Relaxed structures from a DFT study of these cases:
- Mo(CO)6 adsorbed on a full inhibitor layer of hexafluoroacetylacetone (enol) (bound by Hhfac → C5HO2F6* + ½ H2; 2.8 per nm²) on bare TiN(100)
- the reaction [C5HF6O2]* + Mo(CO)6 → [C5HF6O2]Mo(CO)5* + CO at a full inhibitor layer of hexafluoroacetylacetone (enol) (bound by Hhfac → C5HO2F6* + ½ H2; 2.8 per nm²) on bare TiN(100)
- the reaction Mo(CO)6 → Mo(CO)5* + CO* at a full inhibitor layer of hexafluoroacetylacetone (enol) (bound by Hhfac → C5HO2F6* + ½ H2; 2.8 per nm²) on bare TiN(100)
- Mo(CO)6 adsorbed on a full inhibitor layer of hexafluoroacetylacetone (enol) (bound by Hhfac → C5HO2F6* + ½ H2; 2.8 per nm²), less one molecule per cell, on bare TiN(100)
- the reaction Mo(CO)6 → Mo(CO)5* + CO* at a full inhibitor layer of hexafluoroacetylacetone (enol) (bound by Hhfac → C5HO2F6* + ½ H2; 2.8 per nm²), less one molecule per cell, on bare TiN(100)
- the reaction [C5HF6O2]* + Mo(CO)6 → [C5HF6O2]Mo(CO)5* + CO at a full inhibitor layer of hexafluoroacetylacetone (enol) (bound by Hhfac → C5HO2F6* + ½ H2; 2.8 per nm²), less one molecule per cell, on bare TiN(100)

They can include metastable forms and reference structures, such as a clean host or a free molecule. Learned potentials proposed many of the starting structures, and made any amorphous part.

A slab (C26F24H4MoN80O14Ti80, net moment 1 μB), relaxed in r2SCAN+rVV10 with the first 80 atoms held:
229
Lattice="13.3585 0 0 0 13.3585 0 0 0 27.5" pbc="T T F"
N 0 0 6
N 6.679 0 6
Ti 4.676 0.668 6
Ti 11.355 0.668 6
N 2.672 1.336 6
N 9.351 1.336 6
Ti 0.668 2.004 6
Ti 7.347 2.004 6
N 5.343 2.672 6
N 12.023 2.672 6
Ti 3.34 3.34 6
Ti 10.019 3.34 6
N 1.336 4.008 6
N 8.015 4.008 6
Ti 6.011 4.676 6
Ti 12.691 4.676 6
N 4.008 5.343 6
N 10.687 5.343 6
Ti 2.004 6.011 6
Ti 8.683 6.011 6
N 0 6.679 6
N 6.679 6.679 6
Ti 4.676 7.347 6
Ti 11.355 7.347 6
N 2.672 8.015 6
N 9.351 8.015 6
Ti 0.668 8.683 6
Ti 7.347 8.683 6
N 5.343 9.351 6
N 12.023 9.351 6
Ti 3.34 10.019 6
Ti 10.019 10.019 6
N 1.336 10.687 6
N 8.015 10.687 6
Ti 6.011 11.355 6
Ti 12.691 11.355 6
N 4.008 12.023 6
N 10.687 12.023 6
Ti 2.004 12.691 6
Ti 8.683 12.691 6
Ti 0 0 8.112
Ti 6.679 0 8.112
N 4.676 0.668 8.112
N 11.355 0.668 8.112
Ti 2.672 1.336 8.112
Ti 9.351 1.336 8.112
N 0.668 2.004 8.112
N 7.347 2.004 8.112
Ti 5.343 2.672 8.112
Ti 12.023 2.672 8.112
N 3.34 3.34 8.112
N 10.019 3.34 8.112
Ti 1.336 4.008 8.112
Ti 8.015 4.008 8.112
N 6.011 4.676 8.112
N 12.691 4.676 8.112
Ti 4.008 5.343 8.112
Ti 10.687 5.343 8.112
N 2.004 6.011 8.112
N 8.683 6.011 8.112
Ti 0 6.679 8.112
Ti 6.679 6.679 8.112
N 4.676 7.347 8.112
N 11.355 7.347 8.112
Ti 2.672 8.015 8.112
Ti 9.351 8.015 8.112
N 0.668 8.683 8.112
N 7.347 8.683 8.112
Ti 5.343 9.351 8.112
Ti 12.023 9.351 8.112
N 3.34 10.019 8.112
N 10.019 10.019 8.112
Ti 1.336 10.687 8.112
Ti 8.015 10.687 8.112
N 6.011 11.355 8.112
N 12.691 11.355 8.112
Ti 4.008 12.023 8.112
Ti 10.687 12.023 8.112
N 2.004 12.691 8.112
N 8.683 12.691 8.112
N -0.001 0 10.224
Ti 4.683 0.639 10.225
Ti 11.355 0.672 10.237
N 2.672 1.327 10.241
Ti 0.655 1.984 10.249
Ti 7.364 2.01 10.222
N 5.337 2.663 10.242
N 12.013 2.673 10.245
Ti 3.317 3.345 10.223
Ti 9.989 3.324 10.226
N 1.328 4.01 10.235
Ti 6.024 4.663 10.201
Ti 12.696 4.666 10.221
N 4.008 5.349 10.236
N 10.684 5.338 10.238
Ti 2.002 6.024 10.211
Ti 8.678 6.004 10.206
N 6.668 6.684 10.24
N 13.353 6.69 10.241
Ti 4.651 7.381 10.223
Ti 11.337 7.362 10.199
N 9.346 8.012 10.25
Ti 0.708 8.702 10.228
Ti 7.354 8.701 10.222
N 12.027 9.362 10.246
Ti 3.343 10.028 10.244
Ti 9.991 10.021 10.222
Ti 12.708 11.378 10.245
N 6.683 13.35 10.25
N 9.352 1.332 10.272
N 8.011 4.008 10.253
N 2.672 8.022 10.264
N 5.345 9.348 10.277
N 1.339 10.688 10.277
N 8.017 10.689 10.288
Ti 6.017 11.322 10.254
N 4.018 12.014 10.278
N 10.69 12.024 10.259
Ti 1.998 12.665 10.253
Ti 8.679 12.69 10.252
Ti 2.688 1.351 12.227
Ti 5.325 2.692 12.234
Ti 3.991 5.336 12.224
Ti 10.68 5.343 12.225
Ti 6.667 6.66 12.222
Ti 13.349 6.683 12.23
Ti 12.021 9.361 12.225
Ti 0.027 0.011 12.33
Ti 6.696 0.005 12.279
N 4.674 0.683 12.326
N 11.357 0.679 12.322
N 0.676 2.046 12.337
N 7.325 1.993 12.298
Ti 12.022 2.678 12.271
N 3.33 3.343 12.349
N 10.017 3.381 12.307
Ti 1.315 4.021 12.283
N 5.975 4.682 12.295
N 12.668 4.698 12.335
N 1.993 6.002 12.307
N 8.664 6.002 12.287
N 4.682 7.314 12.319
N 11.376 7.343 12.278
N 0.646 8.676 12.326
N 7.356 8.656 12.302
N 3.337 10.012 12.302
N 10.056 10.004 12.292
N 6.049 11.341 12.325
N 12.675 11.351 12.35
Ti 10.688 12.059 12.29
N 2.039 12.693 12.333
N 8.688 12.686 12.346
Ti 7.983 4.002 12.438
Ti 2.663 8 12.431
Ti 9.332 7.969 12.402
Ti 9.356 1.375 12.452
Ti 5.336 9.325 12.485
Ti 8.043 10.644 12.506
Ti 1.333 10.671 12.468
Ti 4.003 12.018 12.467
C 0.71 0.409 14.322
O 9.489 1.711 14.35
O 7.725 4.006 14.343
O 9.525 7.72 14.284
O 2.614 7.937 14.365
O 5.38 9.233 14.391
O 8.445 10.437 14.401
O 1.305 10.643 14.427
O 4.281 11.918 14.373
F 6.741 0.193 14.498
F 12.096 2.661 14.584
O 1.037 4.338 14.582
F 10.669 12.353 14.599
O 4.491 3.52 15.018
F 12.576 7.45 14.992
O 1.359 0.817 15.186
C 10.302 8.165 15.214
F 4.89 0.953 15.319
C 9.422 10.477 15.263
C 5.165 11.98 15.316
C 9.878 2.4 15.362
F 11.069 5.932 15.361
C 1.269 3.666 15.504
C 5.791 9.63 15.543
C 5.759 13.327 15.514
C 8.004 3.933 15.587
F 7.229 7.78 15.618
C 2.402 8.088 15.603
C 9.823 11.86 15.649
C 11.323 2.262 15.712
C 3.665 3.054 15.671
C 11.385 7.208 15.658
C 10.275 9.46 15.698
C 1.32 10.315 15.654
F 8.826 12.721 15.724
F 6.181 5.396 15.876
F 3.448 5.98 15.9
F 11.745 1.029 15.978
C 5.751 10.93 16.006
F 13.06 12.002 15.99
C 9.121 3.3 16.104
C 1.851 9.184 16.25
C 6.458 8.565 16.384
C 7.057 4.644 16.537
C 2.62 6.861 16.478
H 10.992 9.725 16.465
F 6.403 0.172 16.647
C 0.651 11.295 16.612
F 11.715 3.065 16.692
F 1.432 6.229 16.668
Mo 2.118 2.379 16.763
F 10.547 11.957 16.754
H 6.318 11.165 16.895
F 11.679 7.284 16.954
F 5.549 7.778 16.99
H 9.445 3.566 17.101
F 1.544 12.176 17.124
F 6.354 3.757 17.282
H 1.746 9.105 17.322
F 7.235 9.084 17.348
F 7.723 5.428 17.405
F 3.089 7.161 17.689
F 0.073 10.683 17.659
C 3.333 1.029 17.755
C 0.548 1.82 18.017
C 2.563 3.743 18.098
O 4.042 0.321 18.297
O 13.117 1.548 18.791
O 2.821 4.522 18.9

A slab (C26F24H4MoN80O14Ti80, net moment 0.1 μB), relaxed in r2SCAN+rVV10 with the first 80 atoms held:
229
Lattice="13.3585 0 0 0 13.3585 0 0 0 27.5" pbc="T T F"
N 0 0 6
N 6.679 0 6
Ti 4.676 0.668 6
Ti 11.355 0.668 6
N 2.672 1.336 6
N 9.351 1.336 6
Ti 0.668 2.004 6
Ti 7.347 2.004 6
N 5.343 2.672 6
N 12.023 2.672 6
Ti 3.34 3.34 6
Ti 10.019 3.34 6
N 1.336 4.008 6
N 8.015 4.008 6
Ti 6.011 4.676 6
Ti 12.691 4.676 6
N 4.008 5.343 6
N 10.687 5.343 6
Ti 2.004 6.011 6
Ti 8.683 6.011 6
N 0 6.679 6
N 6.679 6.679 6
Ti 4.676 7.347 6
Ti 11.355 7.347 6
N 2.672 8.015 6
N 9.351 8.015 6
Ti 0.668 8.683 6
Ti 7.347 8.683 6
N 5.343 9.351 6
N 12.023 9.351 6
Ti 3.34 10.019 6
Ti 10.019 10.019 6
N 1.336 10.687 6
N 8.015 10.687 6
Ti 6.011 11.355 6
Ti 12.691 11.355 6
N 4.008 12.023 6
N 10.687 12.023 6
Ti 2.004 12.691 6
Ti 8.683 12.691 6
Ti 0 0 8.112
Ti 6.679 0 8.112
N 4.676 0.668 8.112
N 11.355 0.668 8.112
Ti 2.672 1.336 8.112
Ti 9.351 1.336 8.112
N 0.668 2.004 8.112
N 7.347 2.004 8.112
Ti 5.343 2.672 8.112
Ti 12.023 2.672 8.112
N 3.34 3.34 8.112
N 10.019 3.34 8.112
Ti 1.336 4.008 8.112
Ti 8.015 4.008 8.112
N 6.011 4.676 8.112
N 12.691 4.676 8.112
Ti 4.008 5.343 8.112
Ti 10.687 5.343 8.112
N 2.004 6.011 8.112
N 8.683 6.011 8.112
Ti 0 6.679 8.112
Ti 6.679 6.679 8.112
N 4.676 7.347 8.112
N 11.355 7.347 8.112
Ti 2.672 8.015 8.112
Ti 9.351 8.015 8.112
N 0.668 8.683 8.112
N 7.347 8.683 8.112
Ti 5.343 9.351 8.112
Ti 12.023 9.351 8.112
N 3.34 10.019 8.112
N 10.019 10.019 8.112
Ti 1.336 10.687 8.112
Ti 8.015 10.687 8.112
N 6.011 11.355 8.112
N 12.691 11.355 8.112
Ti 4.008 12.023 8.112
Ti 10.687 12.023 8.112
N 2.004 12.691 8.112
N 8.683 12.691 8.112
N 6.676 0.001 10.248
Ti 4.674 0.654 10.232
Ti 11.352 0.681 10.227
N 2.671 1.326 10.238
Ti 0.658 1.981 10.238
Ti 7.359 2.029 10.226
N 5.341 2.665 10.244
Ti 3.334 3.34 10.231
Ti 9.99 3.327 10.233
N 1.336 4.003 10.246
Ti 6.031 4.653 10.217
Ti 12.701 4.664 10.243
N 4.013 5.348 10.241
N 10.691 5.337 10.25
Ti 2 6.021 10.219
Ti 8.689 6.01 10.23
N 6.676 6.682 10.246
Ti 4.658 7.378 10.218
Ti 11.348 7.351 10.219
Ti 0.706 8.689 10.232
Ti 7.369 8.699 10.213
N 5.344 9.352 10.25
N 12.027 9.353 10.247
Ti 3.331 10.038 10.232
Ti 9.989 10.007 10.213
Ti 6.005 11.33 10.224
Ti 12.718 11.368 10.227
N 10.688 12.021 10.247
Ti 2.002 12.664 10.243
Ti 8.676 12.696 10.227
N 13.357 13.356 10.204
N 9.348 1.336 10.263
N 12.015 2.673 10.253
N 8.017 4.015 10.269
N 13.357 6.682 10.255
N 2.675 8.022 10.265
N 9.354 8.009 10.257
N 1.334 10.686 10.281
N 8.013 10.695 10.263
N 4.012 12.022 10.271
Ti 6.677 0.003 12.236
Ti 2.691 1.332 12.221
Ti 3.993 5.349 12.223
Ti 10.688 5.353 12.243
Ti 6.682 6.667 12.23
Ti 12.022 9.348 12.224
Ti 10.679 12.034 12.23
Ti -0.001 -0.001 12.284
N 11.347 0.66 12.328
N 0.673 2.011 12.319
N 7.329 1.99 12.31
Ti 5.339 2.688 12.288
Ti 12.019 2.667 12.282
N 10.024 3.366 12.32
Ti 1.331 3.972 12.291
N 5.993 4.692 12.321
N 2.015 6.003 12.314
N 8.685 6.016 12.324
Ti 0.02 6.65 12.272
N 4.685 7.32 12.318
N 11.376 7.339 12.338
N 0.645 8.681 12.325
N 7.358 8.666 12.268
N 3.336 10.027 12.28
N 10.042 10.031 12.299
N 12.663 11.346 12.306
N 6.018 11.373 12.289
N 2.022 12.692 12.331
N 8.683 12.698 12.328
N 4.674 0.671 12.351
Ti 9.339 1.341 12.44
N 3.34 3.337 12.36
N 12.688 4.671 12.372
Ti 2.698 8.04 12.441
Ti 9.346 8.017 12.441
Ti 5.367 9.35 12.386
Ti 8.006 4.009 12.484
Ti 1.321 10.696 12.512
Ti 8.021 10.685 12.451
Ti 4.013 12.009 12.497
O 9.355 1.603 14.338
O 9.345 8.125 14.326
O 2.543 8.202 14.338
O 5.38 9.341 14.259
O 8.071 10.658 14.348
C 0.45 0.224 14.38
O 7.848 4.056 14.407
O 1.072 10.727 14.439
O 4.045 11.872 14.438
O 5.328 2.689 14.56
F 12.064 2.415 14.689
O 1.379 3.522 14.658
F 0.472 6.109 14.717
F 11.793 11.119 15.188
F 2.567 5.789 15.298
C 1.746 7.982 15.33
O 0.874 0.518 15.389
C 9.828 2.19 15.38
F 6.658 7.481 15.439
C 4.672 2.711 15.518
C 2.038 3.127 15.527
C 5.268 9.362 15.52
C 0.557 10.133 15.476
F 11.448 0.503 15.575
C 8.117 3.888 15.648
C 1.499 6.537 15.589
C 9.469 8.386 15.573
C 8.292 10.543 15.602
C 11.233 1.809 15.681
C 4.12 11.518 15.667
F 7.008 12.528 15.791
F 10.07 6.117 15.868
F 11.646 7.576 15.919
C 0.886 8.878 15.945
F 3.384 0.358 16.057
C 9.184 3.146 16.142
F 6.086 5.003 16.086
C 12.738 10.828 16.134
C 5.728 8.094 16.2
C 8.962 9.493 16.233
C 4.664 10.378 16.238
F 4.697 7.239 16.339
C 10.349 7.373 16.27
C 7.94 11.78 16.413
F 9.025 12.573 16.572
C 7.226 4.595 16.654
F 13.048 11.987 16.73
C 3.55 12.489 16.672
F 11.719 2.24 16.835
F 1.065 6.221 16.802
H 0.329 8.502 16.788
Mo 3.296 2.51 16.952
H 9.53 3.337 17.15
F 12.133 10.074 17.061
F 7.806 5.667 17.226
F 2.352 12.153 17.155
H 9.115 9.562 17.301
H 4.638 10.292 17.316
F 6.243 8.297 17.419
F 10.28 7.417 17.601
F 7.486 11.487 17.64
F 6.901 3.764 17.67
C 3.432 4.328 17.657
F 4.351 12.693 17.724
O 3.55 5.369 18.127
C 1.678 2.06 18.175
C 4.664 2.028 18.455
O 0.755 1.815 18.795
O 5.4 1.848 19.303

A slab (C20F24H4N80O8Ti80, net moment 1.1 μB), relaxed in r2SCAN+rVV10 with the first 80 atoms held:
216
Lattice="13.3585 0 0 0 13.3585 0 0 0 25" pbc="T T F"
N 0 0 6
N 6.679 0 6
Ti 4.676 0.668 6
Ti 11.355 0.668 6
N 2.672 1.336 6
N 9.351 1.336 6
Ti 0.668 2.004 6
Ti 7.347 2.004 6
N 5.343 2.672 6
N 12.023 2.672 6
Ti 3.34 3.34 6
Ti 10.019 3.34 6
N 1.336 4.008 6
N 8.015 4.008 6
Ti 6.011 4.676 6
Ti 12.691 4.676 6
N 4.008 5.343 6
N 10.687 5.343 6
Ti 2.004 6.011 6
Ti 8.683 6.011 6
N 0 6.679 6
N 6.679 6.679 6
Ti 4.676 7.347 6
Ti 11.355 7.347 6
N 2.672 8.015 6
N 9.351 8.015 6
Ti 0.668 8.683 6
Ti 7.347 8.683 6
N 5.343 9.351 6
N 12.023 9.351 6
Ti 3.34 10.019 6
Ti 10.019 10.019 6
N 1.336 10.687 6
N 8.015 10.687 6
Ti 6.011 11.355 6
Ti 12.691 11.355 6
N 4.008 12.023 6
N 10.687 12.023 6
Ti 2.004 12.691 6
Ti 8.683 12.691 6
Ti 0 0 8.112
Ti 6.679 0 8.112
N 4.676 0.668 8.112
N 11.355 0.668 8.112
Ti 2.672 1.336 8.112
Ti 9.351 1.336 8.112
N 0.668 2.004 8.112
N 7.347 2.004 8.112
Ti 5.343 2.672 8.112
Ti 12.023 2.672 8.112
N 3.34 3.34 8.112
N 10.019 3.34 8.112
Ti 1.336 4.008 8.112
Ti 8.015 4.008 8.112
N 6.011 4.676 8.112
N 12.691 4.676 8.112
Ti 4.008 5.343 8.112
Ti 10.687 5.343 8.112
N 2.004 6.011 8.112
N 8.683 6.011 8.112
Ti 0 6.679 8.112
Ti 6.679 6.679 8.112
N 4.676 7.347 8.112
N 11.355 7.347 8.112
Ti 2.672 8.015 8.112
Ti 9.351 8.015 8.112
N 0.668 8.683 8.112
N 7.347 8.683 8.112
Ti 5.343 9.351 8.112
Ti 12.023 9.351 8.112
N 3.34 10.019 8.112
N 10.019 10.019 8.112
Ti 1.336 10.687 8.112
Ti 8.015 10.687 8.112
N 6.011 11.355 8.112
N 12.691 11.355 8.112
Ti 4.008 12.023 8.112
Ti 10.687 12.023 8.112
N 2.004 12.691 8.112
N 8.683 12.691 8.112
N 6.677 0 10.247
Ti 4.67 0.65 10.218
Ti 11.333 0.69 10.212
N 2.67 1.328 10.241
Ti 0.664 1.997 10.226
Ti 7.374 2.025 10.218
N 5.345 2.667 10.239
N 12.017 2.673 10.247
Ti 3.334 3.341 10.221
Ti 9.994 3.329 10.234
N 1.334 4.008 10.236
Ti 6.034 4.668 10.208
Ti 12.688 4.666 10.232
N 4.014 5.349 10.24
N 10.687 5.34 10.25
Ti 2 6.024 10.21
Ti 8.689 6.01 10.237
N 6.677 6.684 10.248
Ti 4.662 7.38 10.223
Ti 11.346 7.358 10.226
Ti 0.704 8.687 10.23
Ti 7.365 8.695 10.226
N 12.027 9.351 10.247
Ti 3.334 10.03 10.234
Ti 9.988 10.004 10.217
Ti 6.005 11.324 10.225
Ti 12.711 11.347 10.221
N 10.689 12.019 10.245
Ti 2.021 12.662 10.219
Ti 8.678 12.691 10.225
N -0.001 13.356 10.242
N 9.349 1.335 10.264
N 8.018 4.015 10.267
N 13.354 6.683 10.253
N 2.675 8.019 10.267
N 9.352 8.009 10.266
N 5.344 9.35 10.265
N 1.337 10.685 10.272
N 8.011 10.691 10.261
N 4.014 12.019 10.264
Ti 6.685 0.007 12.233
Ti 2.671 1.337 12.235
Ti 5.329 2.679 12.224
Ti 1.339 3.991 12.23
Ti 3.999 5.34 12.224
Ti 10.682 5.349 12.244
Ti 6.681 6.668 12.235
Ti 12.028 9.349 12.228
Ti 10.682 12.032 12.225
Ti -0.001 13.356 12.23
N 4.678 0.69 12.34
N 11.368 0.655 12.322
N 7.322 1.984 12.314
Ti 12.038 2.667 12.283
N 10.026 3.365 12.315
N 5.99 4.679 12.321
N 2.008 5.991 12.306
N 8.683 6.012 12.336
Ti 0.008 6.648 12.274
N 4.687 7.32 12.333
N 11.374 7.339 12.348
N 0.646 8.677 12.314
N 7.349 8.666 12.293
N 3.337 10.02 12.278
N 10.043 10.03 12.306
N 6.018 11.374 12.287
N 12.673 11.362 12.328
N 1.992 12.711 12.325
N 8.685 12.698 12.324
Ti 9.347 1.338 12.433
N 0.674 1.997 12.369
N 3.339 3.341 12.381
N 12.693 4.669 12.354
Ti 2.687 8.018 12.443
Ti 5.348 9.353 12.429
Ti 8.011 10.684 12.431
Ti 4.024 12.034 12.437
Ti 7.999 3.993 12.476
Ti 9.349 8.018 12.457
Ti 1.35 10.7 12.485
O 9.431 1.569 14.328
O 2.49 8.046 14.341
O 5.285 9.418 14.332
O 8.067 10.669 14.335
O 7.837 3.944 14.389
O 9.347 8.117 14.367
O 1.27 10.667 14.384
O 4.074 11.986 14.352
F 12.11 2.599 14.618
F 0.231 6.168 14.661
C 1.679 7.902 15.334
F 11.69 0.625 15.449
C 9.903 2.18 15.356
F 2.218 5.584 15.357
C 0.817 10.199 15.503
F 12.049 11.202 15.476
C 11.347 1.896 15.613
C 8.095 3.774 15.632
C 1.265 6.488 15.593
C 9.422 8.401 15.609
C 5.109 9.532 15.582
C 8.306 10.594 15.583
C 4.072 11.76 15.602
F 2.741 0.353 15.745
F 6.449 7.599 15.689
F 7.105 12.629 15.698
F 10.134 6.161 15.901
F 5.987 4.772 15.994
C 0.975 8.911 15.983
C 9.207 3.098 16.128
C 8.935 9.538 16.24
C 4.532 10.614 16.242
C 13.213 11.132 16.196
F 11.56 7.729 16.326
F 0.332 12.382 16.264
C 10.243 7.403 16.405
C 5.531 8.3 16.375
C 7.994 11.867 16.357
C 3.599 12.942 16.441
F 9.112 12.614 16.51
C 7.131 4.433 16.606
F 4.484 7.475 16.59
F 4.637 0.375 16.782
F 11.814 2.335 16.768
F 0.736 6.255 16.783
H 0.427 8.645 16.875
H 9.538 3.305 17.138
F 7.647 5.551 17.157
H 9.073 9.62 17.309
H 4.464 10.573 17.321
F 12.881 10.741 17.429
F 6.826 3.609 17.623
F 6.045 8.606 17.574
F 7.511 11.625 17.583
F 2.997 12.561 17.573
F 9.924 7.362 17.701
